{"formula": "ordered Sn0.25Si0.25Ge0.5 (11-20) surface", "sg": "R3m", "case": "8.2 Å thick hydrogen-passivated film", "xc": "optB88-vdW", "remark": "doubtful: it includes the strain energy of another functional's geometry", "surface energy relative to the bulk and H2 molecules [J/m²]": 0.327}
{"formula": "zincblende Si0.5Ge0.5 (110) surface", "sg": "F-43m", "case": "3.9 Å thick hydrogen-passivated film", "xc": "PET-OMAD-S (machine-learned potential)", "surface energy relative to the bulk and H2 molecules [J/m²]": 0.216}